DFT results

Calculations on the (10-10) surface of lonsdaleite (C) (space group P63/mmc) (6.5 Å film, hydrogen-capped) with HSEsol yield a conduction band minimum below the vacuum level of 0.79 eV.
Calculations on Mg$_{4}$SnGeSi$_{2}$N$_{8}$ (space group P1) with HSE06@PBE yield a calculated bandgap of 4.15 eV.
With PBEsol, we obtain for Sc$_{3}$AlN$_{4}$ (space group I4/mmm) a calculated widest DOS gap near the Fermi level E$_{F}$ of 0.244 eV and a calculated highest occupied to lowest unoccupied eigenvalue gap of 0.244 eV.
Calculations on A-type Gd$_{2}$O$_{3}$ with HSE03 yield a net magnetic moment μ of 2.80 μB per atom.
Calculations on TlGaTe$_{2}$ (space group I4/mcm) with PBEsol yield a formation energy of -0.33 eV atom⁻¹.
Calculations on Ba$_{2}$RuTaO$_{6}$ (space group Fm$\bar{3}$m) with PBEsol yield a length of lattice vector a of 8.049 angstrom.
Calculations on the neutral point defect $\mathrm{N_{i}}$ in Ge$_{2}$SiN$_{4}$ (space group Cc) (28-atom cell) with PBEsol yield a total spin magnetic moment of the cell of 1 μB and a largest on-site spin moment of 0.311 μB.
With LDA, we obtain for the point defect $\mathrm{Mg_{In}}$ (next to 3 As and 1 P) in In$_{2}$GaPAs$_{2}$ (space group P3m1) (1 in 8) a calculated highest occupied to lowest unoccupied eigenvalue gap of 0.000 eV.
With PBE, we obtain for the point defect $\mathrm{W_{Ti}}$ (site 2 of 3) in HfTi$_{3}$C$_{3}$N (space group R3m) (1 in 12) an electronic density of states near the Fermi level (within about 0.4 eV) of 0.241 states/eV per atom.
Calculations on the neutral point defect $\mathrm{H_{i}}$ in MoSeTe (space group P$\bar{6}$m2) (24-atom cell) with rev-vdW-DF2 yield a largest displacement of a host atom of 0.033 angstrom.
With MACE-MPA-0+D3(BJ) (machine-learned potential), we obtain for ScCu$_{2}$InO$_{4}$ (space group C2/m) a Hill-averaged shear modulus G$_{H}$ of 35.99 GPa, a Young's modulus (Voigt–Reuss–Hill average) of 98.83 GPa, a Poisson's ratio (Voigt–Reuss–Hill average) of 0.373, a longitudinal wave velocity of the polycrystalline aggregate of 5.718 km/s, a speed of sound (shear waves, polycrystal) of 2.575 km/s and a Debye temperature Θ$_{D}$ from the average sound velocity of 363.9 K.
With PBE, we obtain for the (0001) surface of TiC (space group P63/mmc) (12.9 Å film) (remark: doubtful) an electronic density of states near the Fermi level (within about 0.2 eV) of 0.109 states/eV per atom.
With PET-OMat-S (machine-learned potential), we obtain for the point defect $\mathrm{Pb_{Bi}}$ in BiVS$_{4}$ (space group P$\bar{6}$m2) (1 in 4) (remark: doubtful: it includes the strain energy of another functional's geometry) a substitutional energy of 0.57 eV.
Calculations on the neutral point defect $\mathrm{Hf_{In}}$ in Hf$_{3}$InN$_{4}$ (space group Pm$\bar{3}$m) (32-atom cell) with PBE yield an average outward relaxation of the first-neighbor shell around the defect of -0.022 angstrom and a largest displacement of a host atom of 0.054 angstrom.
Calculations on Ag2NbAsO6 (space group R32) with PBEsol yield an atomic volume of 13.8 Å3/atom.
With MACE-MPA-0 (machine-learned potential), we obtain for the (100) surface plane of LaSi$_{2}$NbO$_{8}$ (space group I$\bar{4}$m2) (6.9 Å film) a surface energy γ of 0.41 J/m^2.